Simulation summary

ωB97M-V/SMD//B3LYP-D4 gives the third intermediate in the aqueous cleavage of the Ge-N bond of GeF3-NHGe(OH)3 (a cluster model of the oxidised surface of a nitride of Ge) by HF2⁻ (3 further explicit waters, etchant at 1 mol/L, associative path; at this point: adduct) a WBI of the Ge–N bond to the leaving group of 0.58, an IAO charge on the central Ge atom of 1.85 e, an IAO atomic charge on the departing N atom of -0.90 e and a Ge–O Wiberg index for the newly created bond of 0.79.